DFT (PBEsol) gives Ag(Pd) in Ni2 Pd1 Sc1 (space group P4/mmm) (1 in every 8 substituted) (remark: doubtful: the average over energy may be far from the value at the Fermi level itself, and can even change the other way) a spin polarization P close to the Fermi level of -18.65 %.